{"compound": "InSb", "space_group": "P4/mmm", "method": "SCAN", "remark": "doubtful", "avg. Fermi velocity v_F [10⁵ m/s]": 9.233}
{"compound": "Si5C4Ge", "space_group": "Cm", "method": "PET-OMAD-S (machine-learned potential)", "formation energy [eV/atom]": -0.02}
{"compound": "Zn2BiBr", "space_group": "R3m", "method": "PBE+rVV10L", "density of electronic states g(E) within roughly 0.2 eV on either side of the Fermi level [states/eV per atom]": 0.172, "avg. Fermi velocity v_F [10⁵ m/s]": 4.033}
{"compound": "La₃FeAl₂O₉", "space_group": "Cmmm", "system": "+3% biaxial strain in the (001) plane", "method": "PBEsol", "average volume per atom [Å³ per atom]": 11.4}
{"compound": "PtAu", "space_group": "R-3m", "method": "PBE", "average volume per atom [Å³ per atom]": 16.7}
{"compound": "Ti₃Pb", "space_group": "P6₃/mmc", "method": "PBEsol", "formation energy [eV/atom]": -0.11}
{"compound": "Mg₂SnSiN₄", "space_group": "I4̄", "system": "+3% biaxial strain in the (100) plane", "method": "LDA", "conduction-band effective mass [mₑ]": 0.26}
{"compound": "TlPbI₃", "space_group": "Pm3̄m", "system": "at 6 GPa", "method": "rVV10", "lowest ω_opt(Γ) (< 0 if imaginary) [1/cm]": -53.14}
{"compound": "LuNiF6", "space_group": "P42/mcm", "method": "PBE+U", "magnetic moment [Bohr magnetons per atom]": 0.38}
{"compound": "Sc₃AlN₄", "space_group": "P2/c", "method": "PBEsol", "total-energy difference E − E(ordered I4/mmm) [meV atom⁻¹]": -22.25}
{"compound": "Zr2CN", "space_group": "Pmmn", "method": "r2SCAN", "formation energy [eV/atom]": -1.39}
{"compound": "InAlSb2", "space_group": "P3m1", "method": "r2SCAN+rVV10", "computed E_g^dir [eV]": 0.886}
{"compound": "HfSnO₄", "space_group": "Cmmm", "method": "PET-MAD-S 1.6 (machine-learned potential)", "average volume per atom [Å³ per atom]": 12.3}
{"compound": "Fe3CoMnNi", "space_group": "P4mm", "method": "LDA (VWN)", "remark": "doubtful", "density of electronic states g(E) within roughly 0.2 eV on either side of the Fermi level [states/eV per atom]": 1.499, "electron spin polarization in an energy window around E_F [%]": 8.13, "largest local spin magnetic moment μ_spin [μB]": 1.703}
{"compound": "HfNbO4", "space_group": "P-4m2", "method": "LDA", "density of electronic states g(E) within roughly 0.2 eV on either side of the Fermi level [states/eV per atom]": 0.651}
{"compound": "TlKAs₂F₁₂", "space_group": "P1̄", "method": "PET-MAD-S 1.6 (machine-learned potential)", "formation energy [eV/atom]": -2.51}
{"compound": "Cd2AsI", "space_group": "R-3m", "method": "PBE", "lattice parameter a [angstrom]": 4.233, "unit-cell parameter c [angstrom]": 21.53, "density ρ [g/cm^3]": 6.361, "mean nearest-neighbor separation [angstrom]": 2.926}
{"compound": "ScAlN₂", "space_group": "P4/mmm", "system": "at 6 GPa", "method": "LDA", "computed electronic band gap [eV]": 0.46}
{"compound": "MoReS₂Te₂", "system": "2D sheet, +2.4% uniaxial strain along a shortest lattice vector", "method": "r2SCAN", "remark": "doubtful", "workfunction [eV]": 3.68}
{"compound": "Hg₅Se₂Te₃", "space_group": "Cm", "method": "r2SCAN", "average volume per atom [Å³ per atom]": 33.1}
{"compound": "AlBN₂", "space_group": "R3m", "method": "PET-OMat-S (machine-learned potential)", "remark": "without LO-TO splitting", "maximum zone-center phonon frequency (no LO-TO splitting) [1/cm]": 1001}
{"compound": "Ga₄PAs₃", "space_group": "Cm", "method": "LAK", "conduction-band effective mass [mₑ]": 0.09, "experiment": "GaP0.25As0.75 (alloy, F-43m): electron mass = 0.15 m_e (5.7e+18 carriers per cm³, 300 K, n-type, reflectivity and Faraday rotation)"}
{"compound": "cubic perovskite BaRuO3", "space_group": "Pm-3m", "method": "PBE", "density of electronic states g(E) within roughly 0.2 eV on either side of the Fermi level [states/eV per atom]": 0.459, "electron spin polarization in an energy window around E_F [%]": -5.13, "largest local spin magnetic moment μ_spin [μB]": 1.096}
{"compound": "Sc₄Al₃Ru", "space_group": "Im3̄m", "method": "r2SCAN", "formation energy [eV/atom]": -0.55}